Calculated properties

When Ni2MnNbO6 in #1 is calculated with DFT (r2SCAN), the largest site-resolved magnetic moment is 3.15 Bohr magnetons, the magnetization is 0.00 T and the energy by which FM order is favored over the best competing order is -74 meV per magnetic atom.

We ran DFT (r2SCAN) on Zr2Al in #187 and found that its E_form is -0.04 eV per atom.

We ran DFT (r2SCAN) on LuScCl3 in #12 and found that its r2SCAN electronic dielectric constant is 6.79.

We ran hybrid DFT (HSE06) on Cs6AgSbTe in #44 and found that its calculated E_gap is 0.92 eV.

When TlHgF3 in #221 is calculated with hybrid DFT (HSE06), the calculated E_gap is 3.28 eV.

We ran r2SCAN+U on KMoO3 in #221 and found that its volumetric mass density is 4.98 g/cm^3, its energy relative to competing phases is 62 meV atom⁻¹ and its N(EF) is 0.18 per eV per atom.

When Cs4Mo2O7(O2) in #1 is calculated with r2SCAN+U, the calculated minimum direct band gap is 2.31 eV.

We ran DFT (r2SCAN) on Pd2PtAg in #166 and found that its total magnetic moment per atom is 0.00 μ_B/atom.

When KNaAg3F5 in #107 is calculated with r2SCAN+U, the cell volume per atom is 15.2 Å^3/atom.

We ran DFT (r2SCAN) on NaCuO2 in #63 and found that its total magnetic moment per atom is 0.00 μ_B/atom.

In experiments on ZrB2 (P6/mmm), the shear modulus is 220 GPa (ceramic, >95% dense) and the Young's modulus is 450 GPa (ceramic). When AlB2-type ZrB2 is calculated with DFT-PBE, the rigidity modulus is 231 GPa and the modulus of elasticity in tension is 524 GPa.

We ran DFT (r2SCAN) on Fe3Cr5S12 in P-3 and found that its calculated minimum direct band gap is 0.41 eV.